First-principles data

palladium gold germanide Pd<sub>6</sub>Au<sub>5</sub>Ge [Immm, No. 71] by r2SCAN => atomic volume 16.0 Å^3/atom